DFT results

We ran r²SCAN on Cu2Ni6Co2H5 (P-3m1, No. 164) and found that its formation energy with respect to competing phases is 47 meV/atom and its density of states at the Fermi level is 0.51 per eV per atom.